[harmonic transition-state theory on r2SCAN+rVV10//rev-vdW-DF2] Hf(NH₃)Br(ads) → Hf(NH₃)(ads) + Br(ads) on HfN(100) with mixed Hf/N termination (remark: the same calculation in rev-vdW-DF2 missed its lab check on barriers; a lower minimum than the products' lies just after the saddle): log10(k_rev/s⁻¹) at 300 °C, per site at unit coverages = 12.0
[DD-RSH-CAM] stibnite antimony(III) sulfide, Pd in an interstitial position (remark: a lower state may be missing; less sure for a partly filled d or f shell; this method missed its lab check): ε(−2/0) − E_v = 1.25 eV, E_c − ε(−2/0) = 0.57 eV